{"compound": "erbium-doped tetragonal HfO2 (space group P42/nmc) with Er on 12.5% of its cation sites and compensating vacancies on 3.12% of its O sites", "system": "stress-free, one quasi-random Hf28Er4O62 cell", "method": "r²SCAN+rVV10", "remark": "the tetragonal cell is distorted, and is tetragonal only on average", "effective coordination number of Er": 7.8, "mean bond length of Er [Å]": 2.325, "effective coordination number of Hf": 6.7, "mean bond length of Hf [Å]": 2.135, "effective coordination number of O": 3.5, "mean bond length of O [Å]": 2.154}
{"compound": "monoclinic (P21/c) ZrO2 with Er on 6.25% of the cation sites and compensating vacancies on 1.56% of the O sites", "system": "stress-free, one quasi-random Zr30Er2O63 cell", "method": "r²SCAN+rVV10", "effective coordination number of Er": 6.8, "mean bond length of Er [Å]": 2.263, "effective coordination number of Zr": 6.6, "mean bond length of Zr [Å]": 2.138, "effective coordination number of O": 3.4, "mean bond length of O [Å]": 2.145}